Computed values

With DFT-r2SCAN, we obtain for orthorhombic MgP6N12H4 (Cmce) a r.m.s. amplitude of vibration of nitrogen parallel to the a axis at 298 K of 0.076 Å, an RMS atomic displacement (N, b axis, 298 K) of 0.070 Å, a u_rms,∥c(N, 298 K) of 0.072 Å, a r.m.s. amplitude of vibration of hydrogen parallel to the a axis at 298 K of 0.112 Å, an RMS atomic displacement (H, b axis, 298 K) of 0.206 Å and a u_rms,∥c(H, 298 K) of 0.128 Å.

With DFT-r2SCAN, we obtain for TeO3 (Pnna) a r.m.s. amplitude of vibration of tellurium parallel to the a axis at 298 K of 0.061 Å, an RMS atomic displacement (Te, b axis, 298 K) of 0.073 Å, a u_rms,∥c(Te, 298 K) of 0.062 Å, a r.m.s. amplitude of vibration of oxygen parallel to the a axis at 298 K of 0.080 Å, an RMS atomic displacement (O, b axis, 298 K) of 0.092 Å and a u_rms,∥c(O, 298 K) of 0.087 Å.

With r2SCAN+rVV10, we obtain for hexagonal GaSr3Na3P4 (P63mc) a u_rms,∥c(Na, 298 K) of 0.168 Å, a square root of the mean-square displacement (MSD) of Na along an axis normal to c at 298 K of 0.146 Å, a u_rms,∥c(Sr, 298 K) of 0.097 Å, a square root of the mean-square displacement (MSD) of Sr along an axis normal to c at 298 K of 0.107 Å, a u_rms,∥c(Ga, 298 K) of 0.098 Å and a square root of the mean-square displacement (MSD) of Ga along an axis normal to c at 298 K of 0.088 Å.

With r2SCAN+rVV10, we obtain for 2H-MoSeS a u_rms,∥c(Mo, 298 K) of 0.076 Å, a square root of the mean-square displacement (MSD) of Mo along an axis normal to c at 298 K of 0.060 Å, a u_rms,∥c(Se, 298 K) of 0.080 Å, a square root of the mean-square displacement (MSD) of Se along an axis normal to c at 298 K of 0.072 Å, a u_rms,∥c(S, 298 K) of 0.080 Å and a square root of the mean-square displacement (MSD) of S along an axis normal to c at 298 K of 0.074 Å.

Calculations on orthorhombic Al3Co (Pnma) with DFT-r2SCAN yield a r.m.s. amplitude of vibration of cobalt parallel to the a axis at 298 K of 0.064 Å, an RMS atomic displacement (Co, b axis, 298 K) of 0.061 Å, a u_rms,∥c(Co, 298 K) of 0.077 Å, a r.m.s. amplitude of vibration of aluminum parallel to the a axis at 298 K of 0.079 Å, an RMS atomic displacement (Al, b axis, 298 K) of 0.085 Å and a u_rms,∥c(Al, 298 K) of 0.087 Å.

Calculations on CdGa4P4S (R3m) with DFT-r2SCAN yield a u_rms,∥c(S, 298 K) of 0.085 Å and a square root of the mean-square displacement (MSD) of S along an axis normal to c at 298 K of 0.108 Å.

Calculations on orthorhombic Cu2Ti (Cmcm) with DFT-r2SCAN yield a r.m.s. amplitude of vibration of titanium parallel to the a axis at 298 K of 0.071 Å, an RMS atomic displacement (Ti, b axis, 298 K) of 0.074 Å, a u_rms,∥c(Ti, 298 K) of 0.078 Å, a r.m.s. amplitude of vibration of copper parallel to the a axis at 298 K of 0.076 Å, an RMS atomic displacement (Cu, b axis, 298 K) of 0.080 Å and a u_rms,∥c(Cu, 298 K) of 0.084 Å.

With DFT-r2SCAN, we obtain for orthorhombic ZnCa (Cmcm) a r.m.s. amplitude of vibration of calcium parallel to the a axis at 298 K of 0.125 Å, an RMS atomic displacement (Ca, b axis, 298 K) of 0.123 Å, a u_rms,∥c(Ca, 298 K) of 0.124 Å, a r.m.s. amplitude of vibration of zinc parallel to the a axis at 298 K of 0.141 Å, an RMS atomic displacement (Zn, b axis, 298 K) of 0.130 Å and a u_rms,∥c(Zn, 298 K) of 0.112 Å.

With DFT-r2SCAN, we obtain for orthorhombic Sn2CuSr (Cmcm) a r.m.s. amplitude of vibration of tin parallel to the a axis at 298 K of 0.130 Å, an RMS atomic displacement (Sn, b axis, 298 K) of 0.092 Å and a u_rms,∥c(Sn, 298 K) of 0.088 Å.

Calculations on rhombohedral IrNi2ZnO6 (R3) with r2SCAN+U yield a u_rms,∥c(Zn, 298 K) of 0.096 Å, a square root of the mean-square displacement (MSD) of Zn along an axis normal to c at 298 K of 0.075 Å, a u_rms,∥c(Ni, 298 K) of 0.070 Å, a square root of the mean-square displacement (MSD) of Ni along an axis normal to c at 298 K of 0.064 Å, a u_rms,∥c(Ir, 298 K) of 0.057 Å and a square root of the mean-square displacement (MSD) of Ir along an axis normal to c at 298 K of 0.054 Å.

With DFT-r2SCAN, we obtain for orthorhombic CuAgSe (Cmcm) a r.m.s. amplitude of vibration of selenium parallel to the a axis at 298 K of 0.142 Å, an RMS atomic displacement (Se, b axis, 298 K) of 0.132 Å and a u_rms,∥c(Se, 298 K) of 0.142 Å.

With r2SCAN+U, we obtain for cotunnite-type MnF2 (Pnma) a r.m.s. amplitude of vibration of manganese parallel to the a axis at 298 K of 0.090 Å, an RMS atomic displacement (Mn, b axis, 298 K) of 0.094 Å, a u_rms,∥c(Mn, 298 K) of 0.095 Å, a r.m.s. amplitude of vibration of fluorine parallel to the a axis at 298 K of 0.110 Å, an RMS atomic displacement (F, b axis, 298 K) of 0.108 Å and a u_rms,∥c(F, 298 K) of 0.110 Å.